Relaxed structures from a DFT study of these cases:
- an N dangling bond (backed by two Si) with O in place of the N near the interface of Si3N4 on Si(001)
- an N dangling bond (backed by two Si) near the interface of Si3N4 on Si(001)

They can include metastable forms and reference structures, such as a clean host or a free molecule. Learned potentials proposed many of the starting structures, and made any amorphous part.

A periodic cell (H17N71OSi163, charge +1, net moment 1 μB), relaxed in HSE06:
252
Lattice="11.5491 0 0 0 11.5491 0 0.5542 0.4135 28.1478" pbc="T T T"
N 6.875 3.52 0.035
Si 6.557 8.932 0.021
N 11.423 4.992 0.115
N 6.557 10.62 0.126
H 0.084 5.974 0.236
N 4.047 3.927 0.465
N 4.157 0.207 0.575
Si 9.713 0.435 0.796
Si 9.93 4.536 0.971
Si 9.717 8.46 0.954
Si 2.494 3.446 1.136
Si 5.648 3.789 1.208
Si 2.551 11.512 1.234
Si 2.822 7.715 1.347
Si 5.644 11.396 1.407
Si 5.217 7.823 1.55
Si 9.963 2.35 2.222
Si 2.132 5.649 2.349
Si 9.775 6.377 2.373
Si 5.89 5.796 2.508
Si 9.634 10.184 2.491
Si 5.994 1.904 2.574
Si 2.168 9.629 2.588
Si 2.273 1.799 2.709
Si 5.718 9.662 2.935
Si 8.036 2.149 3.726
Si 0.189 6.04 3.697
Si 0.204 2.137 3.786
Si 7.88 6.04 3.768
Si 0.1 9.874 3.768
Si 3.972 5.76 3.887
Si 7.823 9.844 3.957
Si 4.152 1.922 4.056
Si 3.841 9.735 4.226
Si 0.182 4.1 5.114
Si 7.931 4.07 5.117
Si 0.169 7.915 5.143
Si 0.165 0.217 5.197
Si 7.897 0.264 5.231
Si 7.857 7.876 5.242
Si 4.05 3.918 5.306
Si 3.959 7.687 5.317
Si 4.009 0.116 5.503
Si 9.829 4.05 6.517
Si 9.811 0.174 6.603
Si 2.065 4.024 6.563
Si 6.026 4.024 6.561
Si 2.024 7.846 6.608
Si 5.936 7.835 6.599
Si 9.811 7.854 6.552
Si 2.012 0.2 6.689
Si 6.018 0.181 6.688
Si 9.813 2.144 7.919
Si 9.814 5.942 7.935
Si 2.04 2.148 7.988
Si 5.98 2.141 7.982
Si 2.059 5.928 7.956
Si 5.97 5.924 7.958
Si 2.072 9.765 7.973
Si 5.976 9.751 7.975
Si 9.81 9.764 7.951
Si 7.912 2.147 9.317
Si 11.687 2.148 9.348
Si 4.01 2.152 9.293
Si 7.891 5.945 9.31
Si 11.713 5.932 9.333
Si 4.012 5.956 9.281
Si 7.889 9.734 9.338
Si 11.718 9.74 9.349
Si 4.023 9.769 9.302
Si 4.019 0.18 10.588
Si 7.894 0.178 10.6
Si 11.72 0.172 10.621
Si 4.001 4.068 10.675
Si 7.882 4.062 10.712
Si 11.719 4.059 10.737
Si 4.018 7.844 10.693
Si 7.876 7.815 10.736
Si 11.732 7.816 10.743
Si 5.95 0.218 11.916
Si 2.107 0.201 11.951
Si 5.917 4.085 12.037
Si 9.802 11.669 11.962
Si 2.114 4.082 12.09
Si 9.8 4.074 12.088
Si 2.124 7.827 12.116
Si 5.921 7.823 12.093
Si 9.8 7.781 12.104
Si 2.151 2.103 13.339
Si 5.885 2.123 13.302
Si 9.812 2.058 13.259
Si 9.8 9.758 13.348
Si 2.076 9.852 13.322
Si 5.984 9.863 13.268
Si 2.143 5.931 13.596
Si 5.886 5.911 13.554
Si 9.806 5.918 13.59
Si 7.855 2.021 14.521
Si 11.738 2.028 14.585
Si 4.052 10.012 14.561
Si 7.865 9.735 14.674
Si 11.713 9.776 14.709
Si 4.029 2.194 14.781
Si 7.814 5.845 14.917
Si 11.767 5.928 14.985
Si 4.03 5.919 15.107
Si 7.859 11.719 15.914
Si 4.122 8.212 15.965
Si 11.654 11.729 16.004
Si 4.03 0.274 16.104
Si 7.87 3.739 16.07
Si 11.726 3.794 16.091
Si 7.778 7.867 16.143
Si 11.838 7.984 16.247
Si 4.006 3.807 16.561
H 9.611 9.813 17.112
Si 9.698 0.693 17.258
Si 9.802 3.159 17.274
Si 9.741 8.325 17.312
Si 2.364 8.679 17.394
Si 6.037 11.702 17.384
Si 2.015 11.782 17.381
Si 5.906 8.526 17.459
Si 6.177 3.211 17.644
Si 1.826 3.316 17.723
N 6.083 10.131 18.161
N 2.129 10.25 18.247
N 6.281 1.548 18.448
N 1.669 1.642 18.449
N 2.772 7.429 18.539
N 5.649 7.375 18.73
H 6.38 6.675 18.809
N 9.807 3.993 18.856
N 6.653 4.328 18.935
N 1.34 4.504 18.945
H 11.592 7.188 18.88
H 6.783 10.095 18.907
N 4.021 5.092 19.427
Si 4.178 6.825 19.405
N 11.164 9.86 19.404
Si 10 11.162 19.353
Si 1.36 7.333 19.533
Si 9.845 8.724 19.624
Si 8.232 4.054 19.666
Si 11.329 4.214 19.753
Si 1.265 10.145 19.782
O 10.818 0.853 19.977
Si 0.838 1.362 19.998
Si 6.421 1.69 20.213
Si 5.374 4.291 20.182
N 8.835 10.13 20.162
Si 2.474 4.891 20.26
N 1.653 8.73 20.542
N 7.815 2.626 20.608
N 0.502 2.881 20.639
N 5.1 2.695 20.69
N 1.745 6.33 20.81
N 1.594 11.534 20.805
H 4.009 10.231 20.882
N 9.312 7.766 20.984
N 8.406 5.037 21.08
H 6.159 8.654 21.051
N 4.161 7.161 21.178
N 10.956 5.027 21.264
N 6.002 0.567 21.504
Si 2.586 7.714 21.525
H 6.539 5.759 21.603
Si 8.384 9.234 21.604
N 5.784 5.09 21.656
Si 9.609 6.137 21.677
N 6.657 9.246 21.712
N 3.094 4.369 21.805
N 4.004 10.397 21.888
Si 11.244 3.432 22.025
Si 8.324 3.566 21.981
Si 4.894 1.791 22.152
Si 4.291 5.69 22.203
Si 2.667 11.472 22.228
Si 5.718 10.578 22.285
N 3.18 1.57 22.358
N 9.787 2.721 22.372
H 11.607 8.733 22.48
Si 2.508 3.1 22.826
H 11.04 11.534 22.82
N 11.316 7.946 23.045
N 2.417 8.069 23.111
N 0.826 3.026 23.206
N 8.985 9.535 23.238
N 9.29 6.412 23.41
N 8.018 3.797 23.693
N 5.446 2.018 23.815
Si 9.827 8.072 23.823
N 2.099 10.835 23.797
N 10.897 11.518 23.825
N 8.23 0.931 23.877
Si 9.117 2.399 23.9
N 4.227 5.931 23.91
Si 1.115 7.415 23.932
N 6.063 10.81 24
N 1.373 5.776 24.098
Si 9.236 11.071 24.19
H 4.428 7.915 24.253
Si 2.669 9.244 24.306
Si 6.593 0.868 24.445
N 3.083 3.51 24.371
H 0.611 5.257 24.518
Si 8.401 5.313 24.467
Si 2.839 5.184 24.743
N 4.3 8.82 24.693
Si 11.997 2.736 24.832
Si 0.809 11.534 24.774
N 7.048 6.277 24.888
Si 5.498 5.622 25.013
N 10.291 2.509 25.067
Si 4.468 2.775 25.063
N 1.408 8.43 25.316
Si 5.563 9.76 25.282
N 1.3 1.477 25.535
N 10.105 8.388 25.549
N 5.235 4.122 25.785
N 11.956 4.072 25.904
N 8.815 10.822 25.864
N 9.123 4.881 26.006
N 11.902 10.706 26.147
N 6.581 0.989 26.192
Si 10.314 3.717 26.243
Si 11.666 9.031 26.249
N 3.932 1.709 26.313
N 6.989 8.822 26.283
Si 6.774 7.054 26.439
Si 8.826 9.209 26.351
N 2.822 5.319 26.487
N 4.768 10.556 26.533
N 5.199 6.499 26.563
Si 2.315 1.702 26.937
Si 5.045 0.613 26.998
H 4.033 10.023 26.975
Si 8.004 11.92 27.032
Si 4.447 5.043 27.064
Si 1.429 4.554 27.158
H 10.246 3.245 27.631
Si 8.588 5.074 27.67
N 7.788 6.57 27.695
Si 12.002 11.06 27.822
N 9.033 1.306 27.914
N 2.075 3.165 27.939
N 11.602 9.24 28.02
N 2.035 11.876 28.003
H 7.763 2.966 28.121
H 8.386 7.302 28.067
H 2.991 8.31 28.068
N 8.842 8.983 28.061
